First-principles data

crystal, symmetry, system, theory, remark, result
trigonal BaAlGeH, #156, under uniaxial strain of -2.25% in the [0001] direction, CHGNet 0.3.0 (machine-learned potential), -, total energy per atom referenced to zero strain 1.050 meV per atom; uniaxial stress (tension positive) -0.660 GPa
baddeleyite (ZrO2), -, under biaxial strain of -1% in the (001) plane, DFT-PBEsol, -, total energy per atom referenced to zero strain 2.992 meV per atom; average in-plane stress (σxx + σyy)/2 (tensile > 0) -4.076 GPa
L12 TiPt3, -, under biaxial strain of +1% in the (110) plane, PET-OMat-S (machine-learned potential), -, total energy per atom referenced to zero strain 3.900 meV per atom; average in-plane stress (σxx + σyy)/2 (tensile > 0) 4.029 GPa
monoclinic Mg3Zn2CdO6, #6, under uniaxial strain of -2.4% in the [010] direction, DFT-PBEsol, -, total energy per atom referenced to zero strain 2.538 meV per atom; uniaxial stress (tension positive) -2.649 GPa
AgCu, P4/mmm, +3% uniaxial strain along [001], DFT (r2SCAN), "doubtful: the k-mesh, or the interpolation on it, may be too coarse", total energy per atom referenced to zero strain 2.750 meV per atom; uniaxial stress (tension positive) 2.080 GPa
hexagonal LaH2F, #191, under uniaxial strain of +1% in the [11-20] direction, MS2, -, total energy per atom referenced to zero strain 0.495 meV per atom; uniaxial stress (tension positive) 1.032 GPa
orthorhombic tridymite (SiO2), C2221, +2.4% biaxial strain in the (001) plane, DFT-PBE, -, total energy per atom referenced to zero strain 2.863 meV per atom; average in-plane stress (σxx + σyy)/2 (tensile > 0) 1.558 GPa
tetragonal K2MnCoF6, #123, under uniaxial strain of +2.4% in the [100] direction, PET-OMat-S (machine-learned potential), not the ground state, total energy per atom referenced to zero strain 2.288 meV per atom; uniaxial stress (tension positive) 2.001 GPa
hexagonal WO3, #191, under uniaxial strain of +1.6% in the [0001] direction, PET-OMAD-S (machine-learned potential), -, total energy per atom referenced to zero strain 6.360 meV per atom; uniaxial stress (tension positive) 8.270 GPa
orthorhombic LaMnCo, #74, under biaxial strain of +3% in the (001) plane, PET-OMat-S (machine-learned potential), -, total energy per atom referenced to zero strain 0.563 meV per atom; average in-plane stress (σxx + σyy)/2 (tensile > 0) 0.686 GPa
hexagonal InGaS2, #187, under biaxial strain of +0.75% in the (0001) plane, PET-OMat-S+D3(BJ) (machine-learned potential), -, total energy per atom referenced to zero strain 0.808 meV per atom; average in-plane stress (σxx + σyy)/2 (tensile > 0) 0.761 GPa
C14 YOs2, #194, -4.5% biaxial (0001) strain at constant perpendicular cell length, DFT (r2SCAN), doubtful, total energy per atom referenced to zero strain 138.1 meV per atom
monoclinic SnSi3O8, #12, +4.5% [100]/[010] shear strain, MACE-MPA-0 (machine-learned potential), -, total energy per atom referenced to zero strain 10.12 meV per atom; shearing stress 7.905 GPa
Ba2TiSnO6, Pmm2, -0.8% uniaxial strain along [001], rigid-ion Morse (force field), doubtful, total energy per atom referenced to zero strain 0.492 meV per atom; uniaxial stress (tension positive) -1.475 GPa
rhombohedral PbCdSeTe, #160, under uniaxial strain of -1.6% in the [0001] direction, AM05, -, total energy per atom referenced to zero strain 0.950 meV per atom; uniaxial stress (tension positive) -0.679 GPa
Hf3Ti3N4O6, Cm, -1.2% biaxial strain in the (001) plane, SevenNet-l3i5+D3(BJ) (machine-learned potential), -, total energy per atom referenced to zero strain 4.283 meV per atom; average in-plane stress (σxx + σyy)/2 (tensile > 0) -4.551 GPa